DFT results

compound & symmetry & case & method & result \\
\hline
rhombohedral SnCu4P10 & R3m & - & DFT-HSE06 & calculated smallest direct gap 1.494 eV \\
tetragonal ordered Ga0.2Al0.8P0.4As0.6 & I-4m2 & - & B3LYP & calculated smallest direct gap 2.794 eV \\
hexagonal GaRbGe & P6_3/mmc & - & DFT-HSE06 & calculated smallest direct gap 0.760 eV \\
tetragonal CdLi2SiSe4 & I-4 & -2.4% axial strain along [100] at fixed cross-section & r2SCAN50 & calculated smallest direct gap 5.952 eV \\
Al2In2PAsSb2 & Fmm2 & -2% uniaxial strain along [100] & HSEsol & calculated smallest direct gap 0.758 eV; energy relative to the unstrained cell 3.157 meV/atom; uniaxial stress, positive in tension -1.873 GPa \\
trigonal CdPb2I6 & P-31m & - & HISS+SOC & calculated smallest direct gap 2.760 eV \\
monoclinic AlAcLi2Se3S & Cm & - & DFT-r2SCAN & calculated smallest direct gap 2.910 eV \\
BTe & Fmm2 & - & DD-RSH-CAM & calculated smallest direct gap 3.234 eV \\
ScTlSnBr6 & P312 & +0.75% uniaxial strain along [1-100] & SCAN0 & calculated smallest direct gap 4.592 eV \\
rhombohedral ordered CaS0.5Te0.5 & R-3m & - & DFT-r2SCAN & calculated smallest direct gap 2.658 eV \\
orthorhombic LaTeCl & Pnma & - & GW (G0W0 from r2SCAN) & calculated smallest direct gap 2.028 eV \\
tetragonal BeCa3N2O & P4/mmm & - & LDA (VWN) & calculated smallest direct gap 1.310 eV \\